crystal, symmetry, system, theory, result
V4N2AsSb, P-6m2, at the lattice parameters of Ti4N2AsSb, DFT (r2SCAN), N(E) within ~0.2 eV of E_F 1.004 states/eV per atom
AlB2-type niobium diboride, P6/mmm, -0.8% isotropic strain within the (10-10) plane, PBEsol+SOC, N(E) within ~0.2 eV of E_F 0.324 states/eV per atom; Fermi-surface average of v_F 8.443 10⁵ m/s; strain-induced change in total energy 2.461 meV atom⁻¹; average of the two in-plane principal stresses (tension taken as positive) -5.459 GPa
V5Pt, Cmmm, on the lattice of V5Ni, DFT-LDA, N(E) within ~0.2 eV of E_F 0.821 states/eV per atom
Ge2Sn4SiC, Amm2, -1.6% axial strain in the [100] direction, DFT-LDA, N(E) within ~0.2 eV of E_F 0.145 states/eV per atom; strain-induced change in total energy 1.743 meV atom⁻¹; applied uniaxial stress (σ > 0 for tension) -1.353 GPa
Ti6AlSi, P-6m2, -, WC, N(E) within ~0.2 eV of E_F 0.785 states/eV per atom
Hf2RuN3, Immm, on the lattice of Hf2NbN3, DFT (r2SCAN), N(E) within ~0.2 eV of E_F 0.236 states/eV per atom
In2H2IBr3, P3m1, -, DFT-LDA, N(E) within ~0.2 eV of E_F 0.213 states/eV per atom
HfPt2Se6, P-3m1, P = 8 GPa, r2SCAN+D3(BJ), N(E) within ~0.2 eV of E_F 0.123 states/eV per atom
Mg4IrPtIn2, P-6m2, -, SCAN+rVV10, N(E) within ~0.2 eV of E_F 0.480 states/eV per atom
Ti2RhPtGa2, P-6m2, +0.8% isotropic strain within the (0001) plane, DFT (PBEsol), N(E) within ~0.2 eV of E_F 0.539 states/eV per atom; strain-induced change in total energy 1.937 meV atom⁻¹; average of the two in-plane principal stresses (tension taken as positive) 2.765 GPa
PdNO2F6, Cmmm, P = 1.5 GPa, rVV10, N(E) within ~0.2 eV of E_F 0.617 states/eV per atom; near-E_F spin polarization -62.21 %; largest atomic spin magnetic moment 0.348 Bohr magnetons
Co3Zn, P4/mmm, -, SCAN+rVV10, N(E) within ~0.2 eV of E_F 0.490 states/eV per atom; Fermi-surface average of v_F 4.663 10⁵ m/s; near-E_F spin polarization -47.14 %; largest atomic spin magnetic moment 1.871 Bohr magnetons